DFT results

LAK on r2SCAN geometries predicts that an In atom (with a share of the trapped electrons; neighbours O at 2.11, 2.13 and 2.41 Å; nearest metal Zn at 2.61 Å; 4.38 Å from the defect) at interstitial H (charge -1; as a hydroxyl; nearest metals Zn at 2.5 Å, Zn at 2.5 Å, Zn at 2.7 Å, Zn at 3.2 Å and Zn at 3.6 Å) in amorphous InGaZnO4 of low density (5.53 g/cm³) (remark: such values missed their lab check, which had only other elements; a learned potential made the glass; it may ionize in a larger cell; metals trap two of the electrons, and in HSE06 such forms are almost never as stable as charge +1; includes a lasting rearrangement of the glass; the sign means little, as η is near 1) has a ¹¹⁵In quadrupolar coupling constant C_Q of -414 MHz and a η (EFG) of 0.98.